Simulation summary

In the lab, CuGaTe2 (I-42d) shows a formation enthalpy of -168.2 kJ/mol. chalcopyrite CuGaTe2 (space group I-42d) (compare: mixture) was studied in PBEsol, where its GGA-PBEsol atomic volume equals 26.76 Å3/atom and its E_form at the PBEsol level equals -0.234 eV atom⁻¹.
Ga2Ti5N3 (space group R-3m) was studied in PBEsol, where its net magnetization equals 0.0 μB per atom.
The (001) surface of LaScSi3 (space group Cmcm) was studied in r2SCAN+rVV10, where its surface formation energy equals 1.1 J/m².
PtAsS (space group Pbcn) was studied in HSE06+D3, where its enthalpy of formation equals -0.5 eV atom⁻¹.
V3CaO8 (space group P2_1/m) was studied in r2SCAN+U, where its enthalpy of formation equals -2.6 eV atom⁻¹.
Zn7PdHf8F48 (space group R-3) was studied in PBE0, where its calculated band-gap energy equals 5.4 eV.
the (221) B2 GaNi surface (space group Pm-3m) (spin polarization neglected) was studied in PBEsol, where its surface formation energy equals 1.5 J/m².
CsAsBr4 (space group C2/m) was studied in r2SCAN+rVV10, where its elongation of the Wulff shape equals 1.23, its flatness of the crystal's equilibrium form equals 1.33, its Wulff area fraction of the main facet family equals 37 %, its surface energy weighted by Wulff facet area fractions equals 0.14 J/m², its formation energy E_f of 5 nm NPs equals -0.983 eV atom⁻¹ and its Wadell sphericity of the Wulff polyhedron equals 0.87.
The (100) surface of ZnIn2GeN4 (space group Pmn21) was studied in HSE06, as a correction to r2SCAN+rVV10 (remark: from the mean of two faces 1.2 eV apart), where its IP (HSE06) equals 6.15 eV and its electron affinity (EA) from the HSE06 hybrid functional equals 4.40 eV.
Within r2SCAN+rVV10, the (100) CeP surface (space group Fm-3m) is found to have a surface formation energy of 0.9 J/m².
As measured, MgS (Fm-3m) has a density of 2.66 g/cm³ (NaCl type) and a cohesive energy of 185 kcal/mol (six-coordinate structure). rocksalt MgS was studied in r2SCAN, where its volumetric mass density equals 2.67 g/cm^3, its ΔE vs. competing phases equals -843 meV per atom and its cohesive energy equals 4.00 eV atom⁻¹.
Within r2SCAN+rVV10, the neutral Cu vacancy (V(Cu)) in GaInCuAgTe4 (space group I-4) is found to have a M_tot(with vacancy) − M_tot(pristine) of 0.00 Bohr magnetons.
Within r2SCAN, the (011) Sc3Se surface (space group Pnma) is found to have a workfunction of 2.8 eV.
Ti2AuPb27O33 (space group P1) was studied in r2SCAN+rVV10 (remark: the magnetic order is undecided), where its net magnetization equals 0.0 μB per atom.
NbZrN (space group P4/nmm) was studied in r2SCAN, where its phonon-limited resistivity at room temperature along the most conductive direction (r2SCAN) equals 21.75 μΩ-cm, its ratio of the largest to the smallest principal resistivity calculated with r2SCAN equals 1.49, its ρ_ph(77 K) from Ziman's formula with r2SCAN equals 2.54 μΩ-cm, its phonon-limited (1/ρ)(dρ/dT) at room temperature from r2SCAN equals 0.412 % per K, its r2SCAN Drude scattering time τ at room temperature equals 8.5 fs and its unscreened plasma frequency ω_p from the r²SCAN functional equals 4.86 eV.
In2Ag3Ca (space group P6/mmm) was studied in r2SCAN, where its γ (most stable face and termination) equals 0.67 J/m².